Calculated properties

DFT-r2SCAN predicts that an O guest atom in an interstitial hole of the asymmetric 22° (10 -9 -1 7)/(5 -11 6 7) grain boundary of A3 (hcp) Ru (stability rank 11 (of 136 sites, from the most stable down) by ML interatomic potential, 0.84 solute atoms per nm² of area) (remark: not checked against measurements; the solute changed the boundary's structure) has a binding energy relative to the solute's most stable bulk Ru site, negative when bound of -2.13 eV.